DFT results

DFT (r2SCAN) predicts that a Zn atom (bonded to 5 O; 3.90 Å from the defect) at an O vacancy (charge 0; the missing O was bonded to 1 In, 1 Ga and 1 Zn; nearest metals Zn at 1.6 Å, Ga at 1.9 Å, In at 1.9 Å, Ga at 2.6 Å and Ga at 3.0 Å) in amorphous form of InGaZnO4 (remark: such values missed their lab check; a learned potential made the glass) has a quadrupole coupling C_Q of ⁶⁷Zn of -32.6 MHz and a field-gradient asymmetry η of 0.51.